DFT results

NiGaBO4 (space group Cmcm)
functional: r²SCAN+U
main component V_zz of the EFG tensor at Ni: -0.75 ×10²¹ V/m²
electric field gradient asymmetry η at the nickel nucleus: 0.71
magnitude of C_Q(Ni): 2.93 MHz
highest Ni NQR frequency: 1.58 MHz
main component V_zz of the EFG tensor at Ga: 8.51 ×10²¹ V/m²
electric field gradient asymmetry η at the gallium nucleus: 0.96

monoclinic Fe2Pr2Si2C (space group #12)
functional: r²SCAN
elastic stiffness constant C11: 199 GPa
elastic stiffness constant C12: 30.8 GPa
elastic stiffness constant C13: 29.5 GPa
elastic stiffness constant C22: 212 GPa
elastic stiffness constant C23: 69.0 GPa
elastic stiffness constant C33: 154 GPa